Within hybrid DFT (HSE06), GaRh7 (Fm-3m) (+1.6% axial strain in the [001] direction) (remark: without LO-TO splitting) is found to have a highest zone-center phonon frequency of 262 cm-1. LiLuS2 (R-3m) was studied in vdW-DF2, where its elastic Debye temperature equals 296.0 K. Within mBEEF, Na3Sr3P2Sb (P-62m) is found to have a hole mass (harmonic mean over directions) of 0.469 m_e. Ir2SeSF2 (Pm) was studied in PET-MAD-S 1.6+D3(BJ) (machine-learned potential), where its volume equals 16.8 Å³/atom. ZrNi3B (Pm-3m) was studied in DFT (r2SCAN), where its formation energy equals -0.31 eV/atom. MgLa2Ga3 (P4/mmm) was studied in hybrid DFT (HSE06), where its density of states within about 0.2 eV of the Fermi level equals 0.480 states/eV per atom, its shear modulus (Hill average) equals 31.55 GPa, its Young's modulus (Hill average) equals 79.29 GPa, its elastic constant C11 equals 74.27 GPa, its elastic constant C12 equals 40.05 GPa and its elastic constant C13 equals 38.56 GPa. Pt7Co (Fm-3m) was studied in SOGGA, where its formation energy equals -0.03 eV/atom. Within HSEsol, YZn2Al (R-3m) is found to have a density of states within about 0.2 eV of the Fermi level of 0.409 states/eV per atom and a mean Fermi velocity of 7.730 10⁵ m/s. RuPtW2 (Amm2) was studied in DFT-LDA (remark: doubtful: it includes the strain energy of another functional's geometry), where its formation energy equals -0.05 eV/atom. Within DFT (r2SCAN), Ga3Al2P3Sb2 (Imm2) (remark: without LO-TO splitting) is found to have a highest zone-center phonon frequency of 419 cm-1. ScLaAgCu (F-43m) was studied in MGGAC (remark: doubtful), where its mean Fermi velocity equals 3.258 10⁵ m/s. Within r2SCAN+rVV10, ordered Sn0.3Si0.7 (I-4m2) ((001) biaxial strain, ε = -1.5%) is found to have a volume of 23.4 Å³/atom.